Calculated properties

According to optB88-vdW//rev-vdW-DF2, Ni(CH2CHCH2)Cp adsorbed on Ni/Si-terminated NiSi(111) precovered with 2.6 H per nm² (1.16 nm² cell) (remark: the same calculation in rev-vdW-DF2 missed its lab check on clean surfaces) has a formation energy from gas-phase (allyl)(cyclopentadienyl)nickel of -1.34 eV and a change in adsorbate binding energy from the clean surface (positive = weakened, negative = strengthened) of 0.70 eV.
At the HSE level, Ga_i at the a-SiO2/a-InGaZnO4 interface (model no. 2) (0.9 Å into the amorphous InGaZnO4 from interface 2, bonded to 5 O at charge +3, bonded to 3 O + 1 Si at charge +1, Fermi level at the VBM of amorphous InGaZnO4, against α-Ga) (remark: one site in one model; not converged with the cell's size; its depth differs with its charge; a hybrid's energy for a metal is a doubtful reference; not checked against measurements) shows a defect formation energy E_f for q = +2 of -3.12 eV.
According to RPBE//rev-vdW-DF2, Ru(cyclo[CH2CHCHCHCHCH])(PhEt) adsorbed on Ru(10-11) (PhEt: ethylbenzene) (remark: the same calculation in rev-vdW-DF2 missed its lab check; an adsorbate's ring lies on the surface, and has nearly left its metal) has an E_f [reference phases: Ru(s), CH4(g), H2(g)] of 15.19 eV.
At the rev-vdW-DF2 level, cyclo[C(CH2CH3)CH2CH2CHCH] adsorbed on Al-terminated NiAl(100) (remark: this method missed its lab check) shows a formation energy relative to CH4(g) and H2(g) of 4.32 eV.
At the HSE level, a single Si vacancy in the near-interface region of Si3N4 on (001)-oriented Si (4-fold Si-coordinated site in Si, 3.8 Å away from interface 1, E_F = E_V(Si), μ from elemental Si) (remark: one site in one model; the defect moves or rebonds away from this site; includes a wider rearrangement of the stack; not converged with the cell's size; not checked against measurements) shows a defect formation energy E_f for q = -2 of 4.68 eV.
At the optB88-vdW//rev-vdW-DF2 level, SiH3/Si-terminated CoSi2(111) with an Cl precoverage of 9.0 nm⁻² (in-plane cell area 1.12 nm²) (remark: the same calculation in rev-vdW-DF2 missed its lab check on clean surfaces; the layer rearranges into a higher form than its reference, and a lower one may exist; may include a further rebuilding of the surface) shows a formation energy relative to SiH4(g) and H2(g) of 0.67 eV and a change in adsorbate binding energy from the clean surface (positive = weakened, negative = strengthened) of 1.48 eV.
According to r2SCAN+rVV10, an O vacancy near the interface of amorphous Al2O3 on monolayer WSe2 (2.5 Å into the amorphous Al2O3 from interface 2, at a site bonded to 3 Al, Fermi level at the VBM of monolayer WSe2, against O2 molecules) (remark: one site in one model; not converged with the cell's size; a lower structure may be missing; not checked against measurements) has a defect formation energy E_f for q = +2 of 6.01 eV.
At the r²SCAN level, interstitial H near the interface of Al2O3 on In0.5Ga0.5As(110) (0.2 Å into the amorphous Al2O3 from interface 2, the lower (110) face of In0.5Ga0.5As against Al2O3, bonded to 1 As at charge +1, bonded to 1 Al + 1 Ga at charge -1, Fermi level at the VBM of In0.5Ga0.5As, against H2 molecules) (remark: one site in one model; not checked against measurements) shows a defect formation energy E_f for q = +1 of -0.11 eV.
According to RPBE//rev-vdW-DF2, Ru(CH3CH(CH2)CH3)Cl(CO)3(ads) on RuAl(110) (Al/Ru termination) (remark: the same calculation in rev-vdW-DF2 missed its lab check; a ligand is bound by another atom than usual) has a formation energy referenced to solid Ru and gas-phase CH4, H2O, HCl and H2 of 7.16 eV.
At the optB88-vdW//rev-vdW-DF2 level, Mo(PF3)2 adsorbed on Si-terminated Mo5Si3(110) (remark: the same calculation in rev-vdW-DF2 missed its lab check) shows a formation energy w.r.t. Mo(s) + HF(g) + PH3(g) + H2(g) of -4.67 eV.
According to HISS, nitrogen substituting for oxygen near the interface of amorphous Al2O3 on amorphous InGaZn4O7 (2.3 Å into the amorphous Al2O3 from interface 1, at a site bonded to 4 Al, Fermi level at the VBM of amorphous InGaZn4O7, against N2 molecules and O2 molecules) (remark: one site in one model; includes a wider rearrangement of the stack; not converged with the cell's size; not checked against measurements) has a defect formation energy E_f for q = +5 of -4.71 eV, a defect formation energy E_f for q = +4 of -3.92 eV and a defect formation energy E_f for q = +3 of -1.50 eV.
At the r²SCAN level, tin substituting for gallium near the interface of amorphous Al2O3 on amorphous InGa3Zn2O8 (6.3 Å into the amorphous InGa3Zn2O8 from interface 1, at a site bonded to 4 O, Fermi level at the VBM of amorphous InGa3Zn2O8, against grey Sn and α-Ga) (remark: one site in one model; not checked against measurements) shows a defect formation energy E_f for q = +1 of -0.36 eV.
At the r²SCAN level, O_i point defect near the interface of a-HfO2 on a-InGa3Zn2O8 (6.3 Å into the amorphous InGa3Zn2O8 from interface 1, bonded to 1 Ga + 1 O at charge +1, bonded to 1 Ga + 1 In + 2 Zn at charge -2, Fermi level at the VBM of amorphous InGa3Zn2O8, against O2 molecules) (remark: one site in one model; not checked against measurements) shows a defect formation energy E_f for q = +1 of 0.17 eV and a defect formation energy E_f for q = 0 of 0.59 eV.
According to RPBE//rev-vdW-DF2, cyclo[CH(O)CH2CH2CHCHCH2CH2CH] adsorbed on Ir(100) (remark: the same calculation in rev-vdW-DF2 missed its lab check; some starts fell apart, so it may be short-lived) has a formation energy taking H2O(g), CH4(g) and H2(g) as reference states of 9.87 eV.
At the RPBE//rev-vdW-DF2 level, atomic Si adsorbed on Si-terminated MnP-type RhSi(011) (axes b < a < c) precovered with 12.6 Si per nm² (1.58 nm² cell) (remark: the same calculation in rev-vdW-DF2 missed its lab check on clean surfaces; the surface itself rearranges; the search may have missed a lower arrangement of the layer) shows a formation energy relative to SiH4(g) and H2(g) of 0.04 eV and a change in adsorbate binding energy from the clean surface (positive = weakened, negative = strengthened) of 0.41 eV.
According to optB88-vdW//rev-vdW-DF2, AlH2/D0_23-ZrAl3(110) (Al-terminated) (remark: the same calculation in rev-vdW-DF2 missed its lab check) has a formation energy referenced to solid aluminum and H2 gas of -0.42 eV.
According to HSE06 (relaxed in HSE06), F on O's site in amorphous In-Ga oxide (In:Ga = 1:1) (at an O site originally bonded to Ga at 1.90 Å, Ga at 1.92 Å, In at 2.24 Å, Fermi level at the conduction band minimum, against ½F2 and ½O2) (remark: a learned potential made the glass; not checked against measurements; one site in one model; may include the glass's own relaxation) has an E^f (q = +1) of -0.90 eV.
At the HISS level, oxygen vacancy (V_O) close to the interface between amorphous HfO2 and amorphous Al2O3 (1.9 Å deep in a-Al2O3 from interface 1, bonded to 3 Al, for E_F at the valence band edge of a-HfO2 and O2 molecules as the reservoir) (remark: one site in one model; not checked against measurements) shows a defect formation energy E_f for q = +1 of 2.32 eV and a defect formation energy E_f for q = 0 of 6.45 eV.
At the RPBE//rev-vdW-DF2 level, SiH3 coadsorbed with acac on Mo(321) (acac preadsorbed at 1.8 nm⁻²) (1.67 nm² cell, acac: acetylacetonate) (remark: the same calculation in rev-vdW-DF2 missed its lab check on clean surfaces; the layer has a lower arrangement that the search missed) shows a formation energy relative to SiH4(g) and H2(g) of -1.98 eV.
At the HISS level, interstitial oxygen near the interface between amorphous SiO2 and monolayer MoS2 (0.2 Å into the monolayer MoS2 from interface 1, bonded to 1 S at charge 0, bonded to 1 S at charge -2, Fermi level at the VBM of monolayer MoS2, against O2 molecules) (remark: one site in one model; not checked against measurements) shows a defect formation energy E_f for q = 0 of -0.56 eV.
According to r2SCAN+rVV10//rev-vdW-DF2, NH2 on the Al/Co-terminated (110) surface of CoAl at an initial AlCl coverage of 6.6 nm⁻² (in-plane cell area 0.91 nm²) (remark: the same calculation in rev-vdW-DF2 missed its lab check on clean surfaces; the slab's lower magnetic state isn't used) has a formation energy relative to NH3(g) and H2(g) of -0.51 eV and a change in adsorbate binding energy from the clean surface (positive = weakened, negative = strengthened) of 0.22 eV.
According to r²SCAN, interstitial H near the interface of amorphous Al2O3 on ZnO(11-20) (1.8 Å into the amorphous Al2O3 from interface 1, bonded to 1 O at charge +1, bonded to 1 Al at charge -1, Fermi level at the VBM of ZnO, against H2 molecules) (remark: one site in one model; not converged with the cell's size; not checked against measurements) has a defect formation energy E_f for q = +1 of -2.14 eV.
According to r2SCAN+rVV10//rev-vdW-DF2, SiH2I/Si-terminated NbSi2(10-12) with an Nb precoverage of 16.9 nm⁻² (in-plane cell area 1.53 nm²) (remark: the same calculation in rev-vdW-DF2 missed its lab check on clean surfaces; an adsorbed state may be short-lived; the layer has a lower arrangement that the search missed; the layer is metastable) has a formation energy taking SiH4(g), HI(g) and H2(g) as reference states of -3.31 eV.
According to HSE, iron substituting for indium near the interface of amorphous HfO2 on amorphous In3GaZn2O8 (0.7 Å into the amorphous In3GaZn2O8 from interface 2, at a site bonded to 6 O, Fermi level at the VBM of amorphous In3GaZn2O8, against bcc Fe and tetragonal In) (remark: one site in one model; includes a wider rearrangement of the stack; not converged with the cell's size; a hybrid's energy for a metal is a doubtful reference; not checked against measurements) has a defect formation energy E_f for q = +2 of -1.18 eV.
At the r2SCAN+rVV10//rev-vdW-DF2 level, SiH3SiH2SiH2_ad on the Si termination of tetragonal MoSi2(112) already bearing F adatoms at an areal density of 14.5 nm⁻² (in-plane cell area 1.24 nm²) (remark: the same calculation in rev-vdW-DF2 missed its lab check on clean surfaces; the surface itself rearranges; the layer rearranges into a higher form than its reference, and a lower one may exist; the layer has a lower arrangement that the search missed; may include a further rebuilding of the surface) shows a formation energy relative to SiH4(g) and H2(g) of -0.18 eV and a change in adsorbate binding energy from the clean surface (positive = weakened, negative = strengthened) of 0.87 eV.
At the HSE level, an N vacancy near the interface of Si3N4 on GaN(1-100) (1.3 Å into the amorphous Si3N4 from interface 2, at a site bonded to 3 Si, Fermi level at the VBM of GaN, against N2 molecules) (remark: one site in one model; the defect moves or rebonds away from this site; not converged with the cell's size; not checked against measurements) shows a defect formation energy E_f for q = +3 of -4.53 eV and a defect formation energy E_f for q = +2 of -2.57 eV.
According to HISS, interstitial O near the interface of HfO2 on GaN(0001) (3.3 Å into the GaN from interface 1, the Ga face, (0001), of GaN against HfO2, bonded to 4 Ga at charge +2, bonded to 2 Ga + 1 N at charge 0, Fermi level at the VBM of GaN, against O2 molecules) (remark: one site in one model; includes a wider rearrangement of the stack; the defect moves or rebonds away from this site; not checked against measurements) has a defect formation energy E_f for q = +2 of -2.07 eV and a defect formation energy E_f for q = +1 of -0.30 eV.
According to r²SCAN, interstitially incorporated O close to where the SiO2 film meets the 4H-SiC(1-100) substrate (located 0.1 Å inside the amorphous SiO2 layer from interface 2, coordinated by 3 Si at charge +2 and by 2 Si at charge -2, Fermi level set to the 4H-SiC VBM, chemical potential from the O2 molecule) (remark: one site in one model; includes a wider rearrangement of the stack; the defect moves or rebonds away from this site; its depth differs with its charge; not checked against measurements) has a defect formation energy E_f for q = +2 of -2.62 eV.
According to r²SCAN, substitutional Ga on an As site near the Al2O3/GaAs(001) interface with As-terminated GaAs (9.4 Å into the GaAs from interface 2, the lower As-terminated (001) face of GaAs against Al2O3, at a site bonded to 4 Ga, Fermi level at the VBM of GaAs, against α-Ga and grey As) (remark: one site in one model; not converged with the cell's size; not checked against measurements) has a defect formation energy E_f for q = +1 of 2.52 eV, a defect formation energy E_f for q = 0 of 2.34 eV and a defect formation energy E_f for q = -1 of 2.51 eV.
At the optB88-vdW//rev-vdW-DF2 level, SiI3 on δ-Ni2Si(100) in the b < a < c setting, Ni-terminated, precovered with Si (13.4 nm⁻²) (in-plane cell area 1.05 nm²) (remark: the same calculation in rev-vdW-DF2 missed its lab check on clean surfaces; the surface itself rearranges) shows a formation energy taking HI(g), SiH4(g) and H2(g) as reference states of -3.66 eV.
According to HISS, an O vacancy near the interface of SiO2 deposited on the polar faces of Al0.25Ga0.75N (4.4 Å into the amorphous SiO2 from interface 1, the metal face, (0001), of Al0.25Ga0.75N against SiO2, at a site bonded to 2 Si, Fermi level at the VBM of Al0.25Ga0.75N, against O2 molecules) (remark: one site in one model; not checked against measurements) has a defect formation energy E_f for q = 0 of 5.71 eV.
According to optB88-vdW//rev-vdW-DF2, C(ads) on tetragonal WSi2(112) with Si termination and 12.1 O(ads) per nm² already present (in-plane cell area 1.24 nm²) (remark: the same calculation in rev-vdW-DF2 missed its lab check on clean surfaces; the surface itself rearranges; the layer rearranges into a higher form than its reference, and a lower one may exist; may include a further rebuilding of the surface) has a formation energy relative to CH4(g) and H2(g) of 2.21 eV and a change in adsorbate binding energy from the clean surface (positive = weakened, negative = strengthened) of 0.12 eV.